Computed values

| Compound | Space group | System | Functional | Energy relative to the unstrained cell [meV/atom] | Mean in-plane stress, positive in tension [GPa] |
|---|---|---|---|---|---|
| ZrWTi2C4 | R-3m | -3% biaxial strain in the (0001) plane | MACE-MPA-0 (machine-learned potential) | 31.57 | -16.06 |
| Cu<sub>2</sub>GaInO<sub>4</sub> | P-3m1, trigonal | (10-10) in-plane biaxial strain of +1% | DFT (PBE) | 2.032 | 2.674 |
| Mg4Zn3O7 | Imm2 | +3% biaxial strain in the (010) plane | MACE-MPA-0+D3(BJ) (machine-learned potential) | 13.78 | 7.125 |
| AgTi<sub>3</sub> | Pm-3m, cubic | (001) in-plane biaxial strain of -2% | PET-OMat-S (machine-learned potential) | 5.014 | -2.747 |